Calculated properties

## Mg1 Se2 Zn1(11-20) slab in P3m1, 4.1-Å-thick slab
HSE06@PBE results
conduction band minimum below the vacuum level: 3.05 eV

## Bi2 Sb2 Se1 Te5 in C2/m, two-dimensional crystal, 2 ML
rev-vdW-DF2 results
conduction band minimum below the vacuum level: 4.78 eV

## Cd2Zn3Se2Te3 in R3m, (11-20) surface, 8.7 Å film
PBE results
conduction band minimum below the vacuum level: 3.97 eV

## AgCu3O2 in R-3m, (0001) surface, 9.4 Å film
PBE results
conduction band minimum below the vacuum level: 4.45 eV

## zinc-blende CdS in F-43m, (110) surface, 6.3 Å film
rSCAN results
conduction band minimum below the vacuum level: 4.12 eV
measured: CdS (P63mc): electron affinity 4.5 eV

## S6 Sn2 Ti1 in C2/m, two-dimensional crystal, 2 ML
PBE+D3(BJ) results
conduction band minimum below the vacuum level: 5.85 eV

## Cu2 In1 O4 Sc1(010) slab in C2/m, 4.8-Å-thick slab
LDA results
conduction band minimum below the vacuum level: 3.91 eV

## 2H-WTe$_{2}$, two-dimensional crystal, layer number N = 1
rev-vdW-DF2 results
conduction band minimum below the vacuum level: 3.79 eV

## scheelite-type LuVO$_{4}$(001) slab in I4$_{1}$/a, 5.5-Å-thick slab
PBEsol results
conduction band minimum below the vacuum level: 4.49 eV

## Be2CdZnTe3Se in Cm, (010) surface, 4.1 Å film
r²SCAN results
conduction band minimum below the vacuum level: 2.73 eV

## NaBiSSe in R3m, (11-20) surface, 4.1 Å film
r2SCAN+D4 results
conduction band minimum below the vacuum level: 2.59 eV

## Cl2 Co1 in P-3m1, two-dimensional crystal, layer number N = 1
rev-vdW-DF2 results
conduction band minimum below the vacuum level: 6.27 eV